[GGA-PBE] TaSi3C4 (P3m1): formation energy from the elements = -0.05 eV/atom
[GGA-PBE] NbN (niobium nitride) (#186) (remark: doubtful: it includes the strain energy of another functional's geometry): formation energy from the elements = -0.78 eV/atom [experiment: NbN (phase not stated): formation enthalpy = -59 kcal/mol (298 K)]
[GGA-PBEsol] TiSi2O6 (C2): formation energy from the elements = -2.91 eV/atom
[PBE+D3(BJ)] GaBNP (#187): formation energy from the elements = -0.06 eV/atom
[PBE+D3(BJ)] MoTaS₃Se (#156): formation energy from the elements = -1.01 eV/atom
[GGA-PBE] gallium aluminum nitride Ga₄AlN₅ (#82) (remark: doubtful: it includes the strain energy of another functional's geometry): formation energy from the elements = -0.63 eV/atom
[r²SCAN] Hf₄CN₃ (#221): formation energy from the elements = -1.83 eV/atom
[GGA-PBE] mercury zinc selenide HgZnSe₂ (#156): formation energy from the elements = -0.45 eV/atom
[WC] LiMgAgSn (F-43m): formation energy from the elements = -0.30 eV/atom
[DFT-LDA] MnCoNi2 (C2/m): formation energy from the elements = 0.04 eV/atom
[GGA-PBE] GaBAsSb (#160): formation energy from the elements = 0.06 eV/atom
[SevenNet-0 (machine-learned potential)] platinum silicide Pt₂Si₃ (#194): formation energy from the elements = -0.54 eV/atom